Computed values

InCa5Si2 (Fmmm, no. 69), neutral Ca-site vacancy (7-fold site), 32-atom host supercell, chemical potentials taken from the elemental phases by r²SCAN -> formation energy 2.42 eV